- clean anatase TiO<sub>2</sub>(101), surface Ti atom (bonded to 5 O, and to O of the adsorbate; 0.7 Å below the adsorbate-free surface's top heavy atom) beside intact adsorbed acetone, θ = 0.86 nm⁻²: r2SCAN ΔSCF on r2SCAN+rVV10 geometries (remark: less sure for a transition metal in a compound) core-level Ti 2p3/2 binding-energy shift (relative to the substrate's own line) 0.07 eV, initial-state part of the Ti 2p3/2 shift (relative to the substrate's own line) -0.11 eV, final-state (screening) part of the Ti 2p3/2 shift (relative to the substrate's own line) 0.18 eV